First-principles data

Task: estimate the ωB97M-V/SMD//B3LYP-D4 with no outer waters result for the monocation [VO(H2PO4)(H3PO4)(OH)(H2O)2]⁺ in water solution (distorted octahedral, singlet, ligand bound by 2 phosphoryl O, protonated at phosphoryl O ×5; ligand, in any protonation state: phosphate).
Answer: most positive IAO partial charge among the hydrogen atoms 0.457 e